Within HSE03, aluminum replacing germanium (site 3 of 3) in ordered Sn0.25Ge0.75 in R-3m (doped with 4.17% aluminum) is found to have a D(E) averaged from about 0.4 eV below to about 0.4 eV above EF of 0.110 states/eV per atom. Within PET-OMat-S (machine-learned potential), P substituting for Si (site 1 of 5) in Ge8Si5C3 in Cm (1 in 15) is found to have a ΔE_sub of -0.01 eV. Cobalt replacing copper (next to 8 Al and 4 Pt) in Pt3Cu2Al3 in P4mm (1/8 substitution) was studied in r2SCAN, where its D(E) averaged from about 0.4 eV below to about 0.4 eV above EF equals 0.364 states/eV per atom. A (11-20)-oriented slab of SrAlSiH (thickness ≈ 8 Å, F substituted for the outermost H) was studied in HISS, where its ionization potential (IP) equals 4.43 eV. Within GAM, ordered SrCuSi0.75Ge1.25 in Cm is found to have a D(E) averaged from about 0.4 eV below to about 0.4 eV above EF of 0.352 states/eV per atom. Within GFN1-xTB (tight binding), 2H-WS2 in P63/mmc (remark: doubtful) is found to have a CBM effective mass of 1.00 m0. Within HSE06, the (11-20) SrMgCu2Zn2 surface in P-3m1 (6.4 Å thick film) is found to have a work function φ of 3.34 eV. Silicon replacing carbon in Hf3Zr2CN4 in I4mm (1/5 substitution) was studied in HSE06, where its ΔE_sub equals 4.15 eV.